Computed values

HSE06@PBE predicts that a sheet of rhombohedral Bi2Se3 (space group R-3m) (2 layers) has an IP of 5.78 eV.
DFT (r2SCAN) predicts that Ga2AsSb (space group Cm, monoclinic) has a density of electronic states g(E) within roughly 0.4 eV on either side of the Fermi level of 0.033 states/eV per atom.